First-principles data

GaSF (space group P3m1); LDA; hole effective mass (harmonic mean over directions) 1.597 m_e
ZnHgCdTe3 (space group P3m1); LDA; hole effective mass (harmonic mean over directions) 0.082 m_e; Hill shear modulus 17.24 GPa; Young's modulus E in the Hill approximation 46.89 GPa; elastic stiffness c11 82.01 GPa; elastic stiffness c12 43.04 GPa; elastic stiffness c13 39.95 GPa
ZrHf3S8 (space group R-3m), +2.4% strain applied along the [1-100] axis; r2SCAN+D3(BJ); hole effective mass (harmonic mean over directions) 0.832 m_e; strain energy E_s 5.467 meV atom⁻¹; uniaxial stress (tension positive) 3.260 GPa
ZnMg2GeO4 (space group C2/m); r2SCAN; hole effective mass (harmonic mean over directions) 1.630 m_e; median photon energy of the optical transitions 6.954 eV
bromoform (CHBr3) (space group P63), at 4 GPa; mBEEF (remark: doubtful); hole effective mass (harmonic mean over directions) 1.071 m_e
FeMgRbCsH6 (space group P3m1); PBEsol (remark: doubtful); hole effective mass (harmonic mean over directions) 8.406 m_e
InLi2AsI6 (space group R-3); PBEsol; hole effective mass (harmonic mean over directions) 0.236 m_e; Hill shear modulus 8.31 GPa; Young's modulus E in the Hill approximation 20.67 GPa; elastic stiffness c11 30.98 GPa; elastic stiffness c12 9.67 GPa
ZnBeSe2 (space group Pmc21); LMBJ; hole effective mass (harmonic mean over directions) 0.557 m_e
Bi2OSe2 (space group P4/nmm), under 2 GPa pressure; rev-vdW-DF2; hole effective mass (harmonic mean over directions) 0.212 m_e
Xe (space group Fm-3m), under 8 GPa pressure; TASK; hole effective mass (harmonic mean over directions) 0.725 m_e
AlAuO2 (space group Pna21), using the AgAlO2 cell parameters; TM; hole effective mass (harmonic mean over directions) 2.150 m_e
C14H14Cl2ZnN2O (space group P-1); LDA (remark: doubtful); hole effective mass (harmonic mean over directions) 2.069 m_e